Computed values

When Janus monolayer PbSnS2 of SnS type with Sn–S in the top sublayer and Pb–S in the bottom sublayer (optimized after seeding polar displacements) is calculated with DFT (PBEsol) (remark: not checked against measurements), the VBM relative to the vacuum level above is -4.641 eV and the conduction band edge Ec relative to the vacuum level on the upper side is -3.364 eV.
When an antiparallel bilayer of GaSe-type AlTe in AbbA BaaB stacking (stacking sequence read from the bottom up, capital letters denote anions) is calculated with HSE06 on r2SCAN+rVV10 geometries (remark: not checked against measurements), the valence-band maximum (VBM) energy referenced to the upper vacuum level, at a fraction 0.12 of the path from Γ to K is -5.476 eV, the proportion of the valence-band-edge state localised in layer 1 from the bottom is 50 %, the proportion of the valence-band-edge state localised in layer 2 from the bottom is 50 %, the M-valley conduction band edge Ec relative to the vacuum level on the upper side is -3.487 eV, the contribution of layer 1 from the bottom to the conduction band minimum is 50 % and the contribution of layer 2 from the bottom to the conduction band minimum is 50 %.
When a parallel bilayer of Bi2Te3 in AbCaB AbCaB stacking (stacking sequence read from the bottom up, capital letters denote anions) is calculated with HSE06 on r2SCAN+rVV10 geometries (remark: not checked against measurements), the valence-band maximum (VBM) energy referenced to the upper vacuum level, at a fraction 0.08 of the path from Γ to K is -5.495 eV, the proportion of the valence-band-edge state localised in layer 1 from the bottom is 50 %, the proportion of the valence-band-edge state localised in layer 2 from the bottom is 50 %, the E_CBM(Γ) − E_vac (top side) is -4.312 eV, the contribution of layer 1 from the bottom to the conduction band minimum is 50 % and the contribution of layer 2 from the bottom to the conduction band minimum is 50 %.
We ran DFT (PBEsol) on a 2D SnGeSSe sheet with the SnS prototype structure, Ge and S on the upper face and Sn and Se on the lower face (optimized after seeding polar displacements) (remark: not checked against measurements) and found that its VBM relative to the vacuum level above is -4.760 eV and its conduction band edge Ec relative to the vacuum level on the upper side is -3.907 eV.
When an α-In2Se3-type monolayer of Al2SeTe2 (Te-Al-Se-Al-Te from the bottom) (relaxed from a polar start, fourfold metal below and sixfold above) is calculated with DFT (PBEsol) (remark: not checked against measurements), the VBM relative to the vacuum level above is -5.570 eV and the conduction band edge Ec relative to the vacuum level on the upper side is -4.537 eV.
We ran rev-vdW-DF2 with spin-orbit coupling on ZrSSe on HfSe2 with the S plane at the interface (S-Zr-Se upward), AbC BcA stacking (stacking listed bottom to top, anions in uppercase, layers strained to a common in-plane lattice constant) (remark: not checked against measurements; rough, as the gap is nearly or fully closed) and found that its absolute Γ-point VBM position (referenced to the vacuum above) is -5.537 eV, its proportion of the valence-band-edge state localised in layer 1 from the bottom is 99 %, its proportion of the valence-band-edge state localised in layer 2 from the bottom is 1 %, its M-valley conduction band edge Ec relative to the vacuum level on the upper side is -5.451 eV, its contribution of layer 1 from the bottom to the conduction band minimum is 33 % and its contribution of layer 2 from the bottom to the conduction band minimum is 67 %.
We ran DFT-LDA on an antiparallel bilayer of MgCl2 on PtSe2 in AbC AcB stacking (sites lettered from the bottom, anions in capitals, strained to a common lattice) (remark: not checked against measurements) and found that its VBM relative to the vacuum level above is -5.588 eV and its conduction band edge Ec relative to the vacuum level on the upper side is -4.244 eV.
When a bilayer of boron phosphide on WSSe (Se-W-S from the bottom) in AbA Bc stacking (stacking listed bottom to top, anions in uppercase, layers strained to a common in-plane lattice constant) is calculated with r2SCAN+rVV10 (remark: not checked against measurements), the VB edge position at K relative to E_vac on the upper side is -5.369 eV, the proportion of the valence-band-edge state localised in layer 1 from the bottom is 2 %, the proportion of the valence-band-edge state localised in layer 2 from the bottom is 98 %, the conduction band edge at K with respect to the vacuum level above the slab is -4.320 eV, the contribution of layer 1 from the bottom to the conduction band minimum is 7 % and the contribution of layer 2 from the bottom to the conduction band minimum is 93 %.
When monolayer H-WTe2 on a polar monolayer of α-In2Se3-type Ga2S3 (1×1 on 1×1 cells, the polar layer strained to fit, the polar layer's dipole away from H-WTe2, which lies on its sixfold side) is calculated with r2SCAN+rVV10 (remark: not checked against measurements), the VB edge position at K relative to E_vac on the upper side is -4.900 eV, the proportion of the valence-band-edge state localised in layer 1 from the bottom is 1 %, the proportion of the valence-band-edge state localised in layer 2 from the bottom is 99 %, the M-valley conduction band edge Ec relative to the vacuum level on the upper side is -4.743 eV, the contribution of layer 1 from the bottom to the conduction band minimum is 96 % and the contribution of layer 2 from the bottom to the conduction band minimum is 4 %.
When a bilayer of GaSe-type GaInSe2 (Se-Ga-In-Se from the bottom) on GaSe-type GaInSe2 (Se-In-Ga-Se from the bottom) in AbbA BaaB stacking (sites lettered from the bottom, anions in capitals) is calculated with r2SCAN+rVV10 (remark: not checked against measurements), the valence-band maximum (VBM) energy referenced to the upper vacuum level, at a fraction 0.14 of the path from Γ to K is -5.999 eV, the proportion of the valence-band-edge state localised in layer 1 from the bottom is 50 %, the proportion of the valence-band-edge state localised in layer 2 from the bottom is 50 %, the E_CBM(Γ) − E_vac (top side) is -4.459 eV, the contribution of layer 1 from the bottom to the conduction band minimum is 50 % and the contribution of layer 2 from the bottom to the conduction band minimum is 50 %.
We ran DFT-LDA on a bilayer of HfSSe (S-Hf-Se from the bottom) on HfSSe (Se-Hf-S from the bottom) in AcB CaB stacking (stacking sequence read from the bottom up, capital letters denote anions) (remark: not checked against measurements) and found that its VBM relative to the vacuum level above is -5.815 eV and its conduction band edge Ec relative to the vacuum level on the upper side is -5.390 eV.
When AbC AcB-stacked PtSSe on PtS2, with PtSSe ordered Se-Pt-S from the bottom (stacking listed bottom to top, anions in uppercase, layers strained to a common in-plane lattice constant) is calculated with optB86b-vdW (remark: not checked against measurements), the VBM relative to the vacuum level above is -6.244 eV and the conduction band edge Ec relative to the vacuum level on the upper side is -5.284 eV.
We ran r2SCAN+rVV10 on a bilayer of SnSSe (S-Sn-Se from the bottom) on ZrS2 in AbC BaC stacking (sites lettered from the bottom, anions in capitals, strained to a common lattice) (remark: not checked against measurements) and found that its absolute Γ-point VBM position (referenced to the vacuum above) is -6.272 eV, its proportion of the valence-band-edge state localised in layer 1 from the bottom is 0.00 %, its proportion of the valence-band-edge state localised in layer 2 from the bottom is 100 %, its M-valley conduction band edge Ec relative to the vacuum level on the upper side is -5.103 eV, its contribution of layer 1 from the bottom to the conduction band minimum is 44 % and its contribution of layer 2 from the bottom to the conduction band minimum is 56 %.
We ran DFT (r2SCAN) on 1L-HfOI2 in the NbOI2-type phase (optimized after seeding polar displacements) (remark: not checked against measurements; it has no polar well) and found that its VBM relative to the vacuum level above is -5.896 eV and its conduction band edge Ec relative to the vacuum level on the upper side is -4.342 eV.
When AbC BaC-stacked PtSSe on ZrS2, with PtSSe ordered S-Pt-Se from the bottom (stacking listed bottom to top, anions in uppercase, layers strained to a common in-plane lattice constant) is calculated with rev-vdW-DF2 with spin-orbit coupling (remark: not checked against measurements), the valence-band maximum (VBM) energy referenced to the upper vacuum level, at a fraction 0.28 of the path from Γ to K is -5.513 eV, the proportion of the valence-band-edge state localised in layer 1 from the bottom is 16 %, the proportion of the valence-band-edge state localised in layer 2 from the bottom is 84 %, the M-valley conduction band edge Ec relative to the vacuum level on the upper side is -5.000 eV, the contribution of layer 1 from the bottom to the conduction band minimum is 99 % and the contribution of layer 2 from the bottom to the conduction band minimum is 1 %.
When the H-MoSTe/MoSe2 heterobilayer with AbA CaC stacking (top layer Te-Mo-S from the bottom up) (stacking listed bottom to top, anions in uppercase, layers strained to a common in-plane lattice constant) is calculated with HSE06 on r2SCAN+rVV10 geometries (remark: not checked against measurements), the absolute Γ-point VBM position (referenced to the vacuum above) is -6.366 eV, the proportion of the valence-band-edge state localised in layer 1 from the bottom is 2 %, the proportion of the valence-band-edge state localised in layer 2 from the bottom is 98 %, the conduction band edge at K with respect to the vacuum level above the slab is -5.385 eV, the contribution of layer 1 from the bottom to the conduction band minimum is 100 % and the contribution of layer 2 from the bottom to the conduction band minimum is 0.00 %.